Calculated properties

Calculations on CdHg₃ZnS₅ (R3m) with PBEsol yield a heat of formation of -0.39 eV per atom.
Calculations on Ta₂Nb₂VN₅ (P-6m2) with PBEsol yield a heat of formation of -1.31 eV per atom.
With PBEsol, we obtain for HfCo4Pt (F-43m) a heat of formation of -0.35 eV per atom.
Calculations on Hf3VN (Pm-3m) with HSE06 (remark: doubtful: it includes the strain energy of another functional's geometry) yield a heat of formation of -0.64 eV per atom.
With TM, we obtain for Y2Pt3NiAl2 (P3m1) (remark: doubtful: it includes the strain energy of another functional's geometry) a heat of formation of -0.93 eV per atom.
Calculations on Au₂In₂SeS₃ (Cm) with r2SCAN yield a heat of formation of -0.50 eV per atom.
Calculations on CGa₄Cl₆O (R3m) with r²SCAN+D3(BJ) yield a heat of formation of -0.95 eV per atom.
With HSE06, we obtain for Ba₃Sc₂Cu₂O₅Te₂ (I4/mmm) a heat of formation of -2.47 eV per atom.